Simulation summary

HfTi2Cu (P4/mmm) / r²SCAN / maximum on-site magnetic moment: 0.81 Bohr magnetons / volume magnetization μ0M: 0.00 T / unsigned degree of spin polarisation at EF: 0.00 % / energy of the lowest non-ferromagnetic order relative to the ferromagnetic state: -21 meV per magnetic atom
HfTe (R-3m) / r²SCAN+rVV10 / G: 27 GPa / elastic modulus (E): 66 GPa